DFT results

A Mo atom (in Cl2MoO; bonded to O and 2 Cl, and to 4 Cu of the surface) of the adsorbed product of the step MoO2Cl2 → MoOCl2* + O* on clean Cu(111) (at a coverage of 1.14/nm²) was studied in r2SCAN ΔSCF on r2SCAN+rVV10 geometries (remark: its lab check passed, but had no case like this; not fully relaxed in its magnetic state; its calibration, in a metal, may not carry over; the product may have lower forms; less sure for a transition metal in a compound), where its E_B(Mo 3d5/2) (E_F = 0, calibrated to one experimental line) equals 228.93 eV.
Within r2SCAN ΔSCF on r2SCAN+rVV10 geometries, a surface Mo atom (bonded to 10 Mo, and to S of the adsorbate; level with the adsorbate-free surface's top heavy atom) beside intact adsorbed SO2 on bare Mo(110) (coverage 0.89 per nm²) (remark: at best metastable, as a reacted form is lower) is found to have an E_B(Mo 3d5/2) (E_F = 0, calibrated to one experimental line) of 227.48 eV, a molybdenum 3d5/2 core-electron binding energy shift (ΔCEBE) from the same level in the substrate of -0.42 eV, a Mo 3d5/2 initial-state shift vs. the substrate line of -0.33 eV and a Mo 3d5/2 core-level shift from the substrate line (final-state part only) of -0.09 eV.
A Mo atom (in Cl2Mo; bonded to 2 Cl, and to 4 Co of the surface) of the adsorbed product of the step MoCl3* → MoCl2* + Cl* (earlier: MoCl5 dissociates at its bond to Cl, then the fragment gives Cl to the face) on clean Co(0001) (at a coverage of 1.19/nm²) was studied in r2SCAN ΔSCF on r2SCAN+rVV10 geometries (remark: its lab check passed, but had no case like this; its calibration, in a metal, may not carry over; the product may have lower forms; about the mean of a spin-split line; may include a change of magnetic state; less sure for a transition metal in a compound), where its E_B(Mo 3d5/2) (E_F = 0, calibrated to one experimental line) equals 227.78 eV.
Within PBEsol ΔSCF on r2SCAN geometries, a Mo atom (bonded to 1 O at 2.13 Å, 1 B at 2.17 Å and 8 Mo at 2.46 to 3.01 Å; bonded to the added B; 0.3 Å into the electrode from the electrode's outer plane) at interstitial B (1.2 Å outside the electrode's outer plane) in a stack of amorphous Al2O3 sandwiched between Mo(110) electrodes with 6.2 additional O atoms/nm² (remark: atoms' shifts narrowly missed their lab check; one small model of the interface; the stack has a lower, rebuilt form; includes a wider rearrangement of the stack; atoms move off their sites) is found to have a Mo 3d5/2 core-electron binding energy (CEBE) from the Fermi level, with one-line calibration to experiment of 227.78 eV, a ΔE_B(Mo 3d) relative to the electrode-interior average without the defect of -0.35 eV, an initial-state Mo 3d CLS vs. the mean electrode-interior line without the defect of -0.27 eV and a final-state (FS) part of the molybdenum 3d photoemission shift from the average line inside the electrode before the defect is introduced of -0.08 eV.